DFT results

Task: estimate the transition-state theory on optB88-vdW//r²SCAN+rVV10 result for MoO2Cl2 adsorbed on a full inhibitor layer of butanethiol (bound by BuSH → C4H9S* + ½ H2; 6.1 per nm²), less one molecule per cell, on bare Cu(111) slab (1.48 nm² cell) (remark: not checked against measurements; the inhibitors move aside, over an unknown barrier; with estimated vibrations).
Answer: log10 of the molecular desorption rate constant in s⁻¹ at 400 °C 10.9 and log10 of the molecular desorption rate constant in s⁻¹ at 550 °C 12.1

Q: What does transition-state theory on r²SCAN+rVV10 give for (cyclopentadienyl)tris(dimethylamido)hafnium adsorbed on a full inhibitor layer of (dimethylamino)dimethyl(octyl)silane (bound by SiMe2(nOct)(NMe2) → SiC11H26N* + CH3*; 1.3 per nm²) on bare W(110) slab (1.48 nm² cell) (remark: not checked against measurements; with estimated vibrations)?
A: The Arrhenius desorption activation energy of the intact molecule at 250 °C is 0.84 eV, the base-10 logarithm of the Arrhenius A factor for non-dissociative desorption in s⁻¹ at 250 °C is 19.1, the log10 of the molecular desorption rate constant in s⁻¹ at 150 °C is 9.1, the log10 of the molecular desorption rate constant in s⁻¹ at 250 °C is 11.0 and the log10 of the molecular desorption rate constant in s⁻¹ at 350 °C is 12.3.

Q: What does transition-state theory on optB88-vdW//r²SCAN+rVV10 give for the reaction Ru(tmm)(CO)3 → C7H5O3Ru* + H* (by C-H scission, on the surface's metal atoms; Ru(tmm)(CO)3 = tricarbonyl(trimethylenemethane)ruthenium) at a full inhibitor layer of (dimethylamino)trimethylsilane (bound by SiMe3(NMe2) → SiC3H9* + C2H6N*; 1.1 per nm²) on Ru(0001) surface covered by a quarter monolayer of oxygen on hcp sites in a (2×2) pattern (1.76 nm² cell, gas at 10 Pa) (remark: not checked against measurements; the inhibitors move aside, over an unknown barrier; with estimated vibrations)?
A: The activation energy of the reaction from the adsorbed state, from the local Arrhenius slope at 250 °C is 0.62 eV, the log10 k_fwd (k_fwd in s⁻¹, adsorbed reactant) at 250 °C is 8.1 and the decadic logarithm of the reaction probability per incident molecule at 250 °C is -0.1.

Task: estimate the transition-state theory on HSE06-D3(BJ)//r²SCAN+rVV10 result for the reaction O-H* + CoCp(CO)2 → O-Co(CO)2* + CpH (CoCp(CO)2 = dicarbonyl(cyclopentadienyl)cobalt) at a full inhibitor layer of acetic acid (bound by AcOH + OH* → C2H3O2* + H2O; 3.4 per nm²), less one molecule per cell, on amorphous SiO2 with 4.1×10¹⁴ OH/cm² (1.45 nm² cell, gas at 10 Pa) (remark: not checked against measurements; one patch of a glass that a learned potential made; the slab has a lower form; with estimated vibrations).
Answer: log10 of the net rate per site in s⁻¹ at 150 °C, for this reaction in the absence of competing ones -20.0, log10 of the net rate per site in s⁻¹ at 250 °C, for this reaction in the absence of competing ones -16.2 and log10 of the net rate per site in s⁻¹ at 350 °C, for this reaction in the absence of competing ones -13.7

Q: What does transition-state theory on HSE06-D3(BJ)//r²SCAN+rVV10 give for bis(ethylcyclopentadienyl)ruthenium adsorbed on a full inhibitor layer of (dimethylamino)trimethylsilane (bound by SiMe3(NMe2) + H* → SiC3H9* + C2H7N; 3.1 per nm²), less one molecule per cell, on HfO2(-111) (monoclinic, hydroxylated, terminal OH 2.3/nm², bridging OH 2.3/nm²) (1.31 nm² cell, gas at 10 Pa) (remark: not checked against measurements; the reference layer relaxed to a lower form; with estimated vibrations)?
A: The log10 of the equilibrium fractional coverage of the molecular (non-dissociated) precursor state at 250 °C, ignoring its reactions is -7.5.

Q: What does r²SCAN+rVV10 give for the reaction MoCl5 → MoCl4* + Cl* at a full inhibitor layer of acetone (bound by acetone → C3H5O* + ½ H2; 3.4 per nm²), less one molecule per cell, on clean (100)-oriented TiN surface (1.78 nm² cell) (remark: not checked against measurements)?
A: The adsorbed-product state energy with respect to the isolated reactants is -3.47 eV.

Task: estimate the transition-state theory on HSE06-D3(BJ)//r²SCAN+rVV10 result for tris(methylcyclopentadienyl)yttrium adsorbed on amorphous Si3N4 with surface densities of 4.3 NH2 and 4.3 NH per nm² (1.16 nm² cell) (remark: not checked against measurements; one patch of a glass that a learned potential made; the reference surface relaxed to a lower form; the slab has a lower form).
Answer: Arrhenius desorption activation energy of the intact molecule at 250 °C 1.49 eV, log10 of the molecular desorption rate constant in s⁻¹ at 150 °C 1.7, log10 of the molecular desorption rate constant in s⁻¹ at 250 °C 5.1, log10 of the molecular desorption rate constant in s⁻¹ at 350 °C 7.4 and log10 of the molecular desorption rate constant in s⁻¹ at 450 °C 9.0

Q: What does transition-state theory on rev-vdW-DF2//r²SCAN+rVV10 give for H2 adsorbed on amorphous Al2O3 with 7.2 OH per nm², carrying the product of Ru(chd)(CO)3 → Ru(chd)(CO)2* + CO (1.11 nm² cell, gas at 10 Pa) (remark: not checked against measurements; one patch of a glass that a learned potential made; the slab has a lower form)?
A: The log10 of the equilibrium fractional coverage of the molecular (non-dissociated) precursor state at 250 °C, ignoring its reactions is -8.0.